compound; symmetry; theory; remark; result
RbPtO6I; No. 163; SevenNet-0 (machine-learned potential); -; bulk modulus B_0 46 GPa
In3AlP2Sb2; No. 38; DFT-LDA; doubtful: it includes the strain energy of another functional's geometry; E_form -0.13 eV per atom